Calculated properties

O-for-N substitution at a threefold N bonded to three Ga, close to the HfO2-on-GaN(0001) interface, N-face GaN(000-1)/HfO2, interface no. 2, 1.3 Å on the GaN side by HISS (remark: one site in one model; not checked against measurements) -> passivation reaction energy (negative if exothermic) exchanging atoms with O2 molecules and N2 molecules (Fermi level at mid-gap of GaN) -4.05 eV
an N dangling bond (backed by three Ga) with O in place of the N near the interface of Si3N4 on the polar faces of GaN, 1.1 Å into the GaN from interface 2, the N face, (000-1), of GaN against Si3N4 by HISS (remark: one site in one model; not checked against measurements) -> passivation reaction energy (negative if exothermic) exchanging atoms with O2 molecules and N2 molecules (Fermi level at mid-gap of GaN) -4.37 eV